Calculated properties

| Formula | Symmetry | Method | Result |
|---|---|---|---|
| Si4 Y5 (110) surface | P4₁2₁2 | r²SCAN | work function 2.90 eV |
| Ca35 N12 Nb1 Te18 | P1 | HSE06 | computed band gap 1.49 eV |